1. amorphous Al<sub>2</sub>O<sub>3</sub> surface with an OH density of 7.2 nm⁻², reaction C5H7O2* + H2 → Hacac + H* at a full inhibitor layer of acetylacetone (enol) (bound by Hacac + OH* → C5H7O2* + H2O; 3.6 per nm²), surface cell area 1.11 nm²: r2SCAN+rVV10 (remark: one patch of a glass that a learned potential made; the slab has a lower form) length of the new H-Al bond in the product 1.76 Å
2. defective α-AlF<sub>3</sub>(01-12) surface with one AlF<sub>3</sub> added as an ad-unit, ligand transfer F* + AlH(CH3)2 → H* + AlF(CH3)2, which hands H to the added Al atom (originally bonded to 5 F), 1.92 nm² supercell: r2SCAN+rVV10 length of the newly formed H-Al bond in the product 1.55 Å